PBEsol predicts that Lu₆In₂N in Fm-3m, #225 has a V/N of 22.4 Å³ per atom. SCAN+rVV10 predicts that WFe₃Si₂ in P4/mmm, #123 (under 3 GPa) has a V/N of 10.8 Å³ per atom. PET-OMat-S (machine-learned potential) predicts that Fe4Pt5Ni in P4/mmm has a V/N of 13.8 Å³ per atom. rev-vdW-DF2 predicts that ZrMo₃S₈ in Imm2, #44 (-2% biaxial strain parallel to (010)) has a V/N of 18.1 Å³ per atom. LDA gives GaBr₂ in C2/m, #12 a V/N of 29.0 Å³ per atom. rev-vdW-DF2 predicts that ZrSn2Se6 in P-31c has a V/N of 26.3 Å³ per atom. PET-OMat-S (machine-learned potential) gives Sn₄Pb₂S₃Te₃ in P3m1, #156 a V/N of 29.4 Å³ per atom. r2SCAN predicts that AgCu₂S₂O₁₀ in C2/m, #12 (remark: doubtful: a label or description may not fit the structure that was computed) has a V/N of 12.0 Å³ per atom.